According to DFT-PBEsol, CaZrMn2Co2 in Imm2 (-1% biaxial strain in the (001) plane) has a cell parameter a of 4.929 angstrom, a b of 5.008 angstrom, a unit-cell edge length c of 6.919 angstrom, a volumetric mass density of 6.981 g/cm³, a mean nearest-neighbour (NN) spacing of 2.589 angstrom and a minimum first-shell coordination distance d_min of Zr of 2.855 angstrom.